DFT results

C on O's site next to Mg on Si's site in α-quartz SiO2 [P3221] (charge -1, spin 1/2, about C1 symmetry, nucleus: O with 2 Si at 1.61 to 1.63 Å, 2.88 Å from the atom with the most spin) was studied in PBEsol on HSE06 geometries, where its ¹⁷O isotropic hyperfine coupling constant equals -3.71 MHz, its ¹⁷O dipolar hyperfine coupling T (A∥ = a$_{iso}$ + 2T) equals -2.17 MHz, its oxygen-17 quadrupole coupling constant (QCC) equals -4.05 MHz and its integrated spin magnetization in the atom's Voronoi volume equals 0.013 electrons. Within r2SCAN+rVV10, a substrate-free Hf$_{0.5}$Zr$_{0.5}$O$_{2}$ film 5 cation layers thick, cut parallel to the ($\bar{1}$11) plane of the monoclinic P21/c crystal (Hf/Zr alternating plane by plane, coverage of 1 added O (as peroxide) per 44 Å² on each face) (remark: not checked against measurements; rough) is found to have a ΔE(S→T) of 3.8 eV. the gas-phase reaction SiMe3(OMe) + HF → SiMe2F(OMe) + CH4 was studied in transition-state theory on PBE0-D3(BJ) (remark: not checked against measurements; the barrier from the reactants' complex may be much higher), where its log10 of the pseudo-first-order rate constant in s⁻¹ at 100 Pa of co-reactant and 200 °C equals -11.3, its log10 of the pseudo-first-order rate constant in s⁻¹ at 100 Pa of co-reactant and 300 °C equals -8.9 and its log10 of the pseudo-first-order rate constant in s⁻¹ at 100 Pa of co-reactant and 400 °C equals -7.2. An In atom (bonded to 5 O at 2.00 to 2.24 Å) in amorphous In-Zn mixed oxide with a molar In-to-Zn ratio of 5:1 (non-defective cell, melt-quench realization 2) was studied in r2SCAN (remark: such values missed their lab check, which had only other elements; a learned potential made the glass), where its ¹¹⁵In nuclear quadrupole coupling constant (C_Q) equals -216 MHz and its asymmetry η$_{Q}$ of the quadrupole coupling tensor equals 0.49. Within PBEsol on r2SCAN geometries, Nb-site Mg at the energy barrier top for 1/2[1$\bar{1}$1] shear on (110) in niobium (Nb) [#229] (remark: not checked against measurements) is found to have a segregation energy at the site closest to the fault plane (negative = bound) of -0.092 eV. The band of the O-H stretch of hydrogen-bonded OH bonded to Hf (one mode per cell) on amorphous HfO$_{2}$ with 6.7 OH/nm² (cell area 1.2 nm²) was studied in r2SCAN+rVV10 (remark: not checked against measurements; one small patch, and a learned potential made the glass), where its infrared intensity per cell for polarization perpendicular to the surface equals 34 km/mol. the reaction Ru(EtCp)2(g) + Al(CH3)3(g) → RuAl(s) + 2.12 cyclo[C(CHCH3)CHCHCHCH](g) + 7/10 H2(g) + 2.16 CH4(g) was studied in CCSD(T) with measured sublimation enthalpies and rev-vdW-DF2's formation energy of the solid, where its enthalpy of reaction at 298 K equals 0.66 eV. an interstitial O2 molecule in amorphous InGaZnO4 (cooled at 270 K/ps) (Fermi level at the conduction band minimum, against O2 gas) was studied in DD-PBE0 (remark: a learned potential made the glass; not checked against measurements, and a related check on crystals missed; without dispersion), where its site-to-site spread (1σ) in formation energy next to voids for charge state 0 equals 0.38 eV, its site-to-site spread (1σ) in formation energy next to voids for charge state -1 equals 0.26 eV and its site-to-site spread (1σ) in formation energy next to voids for charge state -2 equals 0.37 eV.